| compound | system | functional | remark | thermochemical threshold energy at 0 K [eV] |
|---|---|---|---|---|
| gas-phase reaction e + BH2(OH) → BH(OH) + H⁺ + 2e | - | ωB97M-V//ωB97X-D3(BJ) | not checked against measurements | 17.91 |
| ionizing electron–Al(NH2)3 collision in the gas phase that yields the Al(NH2)2 cation, a neutral NH2 fragment and 2 free electrons | - | ωB97M-V//ωB97X-D3(BJ) | not checked against measurements | 11.17 |
| gas-phase DEA reaction PI2 + e⁻ → PI + I⁻ | - | r²SCAN-D4//ωB97X-D3(BJ) | not checked against measurements | -0.93 |
| gas-phase dissociative ionization e⁻ + SiH2Ph → SiH2⁺ + Ph + 2 e⁻ | - | CCSD(T)//ωB97X-D3(BJ) | not checked against measurements | 12.35 |
| gas-phase dissociative ionization e⁻ + Ga(CH2SiMe3)Cl2 → Ga(CH2SiMe3)Cl + Cl⁺ + 2 e⁻ | - | PBE0-D3(BJ)//ωB97X-D3(BJ) | not checked against measurements | 17.29 |
| the gas-phase dissociative ionization e⁻ + Si(iBu)F2 → SiF2 + iBu⁺ (rearranged) + 2 e⁻ | - | CCSD(T)//ωB97X-D3(BJ) | not checked against measurements | 8.21 |
| gas-phase dissociative ionization e⁻ + Ti(OEt)4 → Ti(OEt)3 + OEt⁺ (rearranged) + 2 e⁻ | - | B2GP-PLYP-D3(BJ)//ωB97X-D3(BJ) | not checked against measurements | 10.47 |
| the gas-phase ion-pair formation e⁻ + SnF4(NHMe2) → SnF3(NHMe2)⁺ + F⁻ + e⁻ | - | B2GP-PLYP-D3(BJ)//ωB97X-D3(BJ) | not checked against measurements | 8.75 |
| dissociative electron attachment to gas-phase ZrF4(py) yielding F⁻ and ZrF3(py) | py: pyridine | PBE0-D3(BJ)//ωB97X-D3(BJ) | not checked against measurements | 3.04 |
| the gas-phase dissociative electron attachment e⁻ + RuF(CO)2 → RuF(CO)⁻ + CO | - | PBE0-D3(BJ)//ωB97X-D3(BJ) | not checked against measurements | 0.15 |
| gas-phase dissociative ionization e⁻ + Si(CH2tBu)(OMe)3 → Si(CH2tBu)(OMe)2 + OCH3⁺ (rearranged) + 2 e⁻ | - | B2GP-PLYP-D3(BJ)//ωB97X-D3(BJ) | not checked against measurements | 12.40 |
| ionizing electron–Ir(CO)2 collision in the gas phase that yields the Ir(CO) cation, a neutral CO fragment and 2 free electrons | - | CCSD(T)//ωB97X-D3(BJ) | not checked against measurements | 10.60 |
| gas-phase dissociative ionization e⁻ + SiI(NMe2)2 → Si(NMe2)2⁺ + I + 2 e⁻ | - | PBE0-D3(BJ)//ωB97X-D3(BJ) | not checked against measurements | 9.06 |
| gas-phase DEA reaction AlClBr2 + e⁻ → AlClBr + Br⁻ | - | r²SCAN-D4//ωB97X-D3(BJ) | not checked against measurements | 0.83 |
| ionizing electron–C2H3Cl collision in the gas phase that yields the CHCl cation, a neutral CH2 fragment and 2 free electrons | parent molecule: chloroethylene | PBE0-D3(BJ)//ωB97X-D3(BJ) | - | 16.07 |
| gas-phase dissociative electron attachment e⁻ + Ir(PMe3) → Ir⁻ + PMe3 | - | CCSD(T)//ωB97X-D3(BJ) | not checked against measurements | 1.18 |